{"formula": "amorphous HfO2 with 6.7×10¹⁴ OH/cm²", "case": "MoCl5 adsorbed on a full inhibitor layer of bis(dimethylamino)dimethylsilane (bound by SiMe2(NMe2)2 + H* → SiC4H12N* + C2H7N; 1.7 per nm²), less one molecule per cell,, 1.19 nm² periodic slab model", "xc": "transition-state theory on rev-vdW-DF2//r²SCAN+rVV10", "remark": "not checked against measurements; its electronic state is in doubt; one patch of a glass that a learned potential made; with estimated vibrations", "base-10 logarithm of the rate constant for desorption of the intact molecule in s⁻¹ at 250 °C": 12.5}
{"formula": "pristine W(110)", "case": "reaction [C4H9S]* + ZrCl4 → Cl* + [C4H9S]ZrCl3* at a full inhibitor layer of butanethiol (bound by BuSH → C4H9S* + ½ H2; 6.1 per nm²), less one molecule per cell,, 1.48 nm² periodic slab model", "xc": "r²SCAN+rVV10", "remark": "the reference layer relaxed to a lower form", "dTS(Zr–S), reacting atoms [angstrom]": 2.69, "dTS(Zr–Cl), reacting atoms [angstrom]": 2.62, "dTS(Cl–W), reacting atoms [angstrom]": 3.29, "dTS(S–W), reacting atoms [angstrom]": 3.04}
{"formula": "bare TiN(100) slab", "case": "reaction [C5H8O2]H* + RuO4 → [C5H8O2]ORuO2(OH)* at a full inhibitor layer of pivalic acid (bound by tBuCOOH → C5H9O2* + ½ H2; 3.9 per nm²), 10 Pa gas pressure, 1.78 nm² cell", "xc": "transition-state theory on rev-vdW-DF2//r²SCAN+rVV10", "remark": "not checked against measurements; an unconfirmed saddle; each molecule is taken to wait as the bound ion; its electronic state is in doubt; the adsorbed precursor is ionized, so this holds only at about one per cell; the reference layer relaxed to a lower form; with estimated vibrations", "log10 of the first-order rate constant for reaction of the adsorbed species, in s⁻¹, at 250 °C": -3.2}
{"formula": "pristine Ru(10-10)", "case": "MoO2Cl2 adsorbed on a full inhibitor layer of (dimethylamino)trimethylsilane (bound by SiMe3(NMe2) → SiC5H14N* + ½ H2; 2.2 per nm²), 10 Pa gas pressure, 0.92 nm² cell", "xc": "transition-state theory on rev-vdW-DF2//r²SCAN+rVV10", "remark": "not checked against measurements; its electronic state is in doubt; r2SCAN+rVV10's magnetism here may be an artefact; with estimated vibrations", "log10 of the equilibrium fractional coverage of the molecular (non-dissociated) precursor state at 400 °C, ignoring its reactions": 0.0}
{"formula": "amorphous SiO2 with 4.1 OH per nm²", "case": "HfCl4 adsorbed on a full inhibitor layer of (dimethylamino)dimethyl(3,3,3-trifluoropropyl)silane (bound by SiMe2(C2H4CF3)(NMe2) + H* → SiC5H10F3* + C2H7N; 2.1 per nm²), 1.45 nm² cell", "xc": "optB88-vdW//r²SCAN+rVV10", "remark": "not checked against measurements; one patch of a glass that a learned potential made; the slab has a lower form", "molecular adsorption energy, E(surface + molecule) − E(surface) − E(molecule) [eV]": -0.74}
{"formula": "pristine Cu(111)", "case": "reaction Hf(MeCp)2Me2 → Hf(MeCp)2Me* + Me* (Hf(MeCp)2Me2 = dimethylbis(methylcyclopentadienyl)hafnium) at a full inhibitor layer of butanethiol (bound by BuSH → C4H9S* + ½ H2; 6.1 per nm²), 1.48 nm² periodic slab model", "xc": "r²SCAN+rVV10", "remark": "not checked against measurements; a higher saddle may lie on the way; a surface atom is drawn up, over an unknown barrier; from a constrained structure, not a true saddle; the top may be a constrained point on the way into the layer", "ETS relative to the separated reactants [eV]": 3.41, "ETS(inhibited) − ETS(uninhibited), each at its best site [eV]": 3.88}